Computed values

InGaZnO₄ (amorphous), H atom (neighbours Zn at 1.66 Å (which has 4 O); nearest O at 1.96 and 2.36 Å) with the most spin in its sphere at interstitial H (charge 0; as H on metal; nearest metals Zn at 1.7 Å, Ga at 2.4 Å, In at 2.7 Å, Zn at 2.8 Å and Ga at 2.9 Å); LAK on r2SCAN geometries (remark: a learned potential made the glass; the structure isn't a minimum in HSE06; this form is never the stable one in HSE06); s contribution to the local spin moment in the PAW sphere: 0.208 electrons
α-cristobalite SiO₂(101) with a single-silanol density of 4.9 × 10^14 cm⁻², etch step (*NH)2(*O)SiF + HF(g) → (*NH)(*O)SiF2···*NH2 (HF adding across the Si-N back bond; NH in place of two of the site's O neighbours), 1.63 nm² slab cell; rev-vdW-DF2//r2SCAN+rVV10 (remark: r2SCAN+rVV10 missed its lab check on barriers; a lower path may exist); barrier height measured from the adsorbed state: 0.87 eV; transition state energy with respect to the separated reactants: 0.32 eV; Ea,rev: 0.66 eV